rhombohedral InGa4P3Sb2 (R3m), (0001) plane strained biaxially by +3% by SG4 (remark: doubtful: differences from other cells or methods may come from unequal k-meshes, smearings or other settings) => lowest optical phonon at the zone centre (negative if imaginary) 33.83 cm⁻¹
cubic RhNiP (F-43m) by rSCAN => density of states within about 0.2 eV of the Fermi level 0.519 states/eV per atom, mean Fermi velocity 4.574 10⁵ m/s